DFT results

revTPSS gives rhombohedral K₂InBiBr₆ in #146 a computed Eg of 2.06 eV.
rSCAN predicts that L12 HfIr₃ has a computed Eg of 0.00 eV.
DFT (LDA) gives monoclinic Cs₅H₃F₂ in #12 (+2.4% isotropic strain within the (001) plane) a computed Eg of 2.53 eV.
DFT-PBEsol predicts that rhombohedral Ga₃B₄As₇ in #160 has a computed Eg of 0.15 eV.